Task: estimate the HSE06 ΔSCF on r2SCAN+rVV10 geometries result for a C atom (in C3H8HfN; bonded to 3 H and C) of the adsorbed product of the step O-H* + (O)2Hf(NEtMe)2* → (O)3Hf(NEtMe)* + HNEtMe (earlier: Hf(NEtMe)4 binds at O-H and loses NEtMe as HNEtMe, then the grafted group loses NEtMe as HNEtMe to another O-H) on hydroxylated m-HfO₂(001) at a bridging OH coverage of 7.6 nm⁻² (coverage = 0.95/nm2) (remark: its lab check passed, but had no case like this; the product may have lower forms).
Answer: BE(C 1s) relative to E_vac of the surface prior to adsorption (single-line experimental calibration) 290.07 eV